Calculated properties

At the DFT (PBEsol) level, intermetallic HfPt (space group P4/nmm) shows a density of electronic states g(E) within roughly 0.2 eV on either side of the Fermi level of 0.851 states/eV per atom and a Fermi velocity averaged over the Fermi surface of 3.707 10⁵ m/s.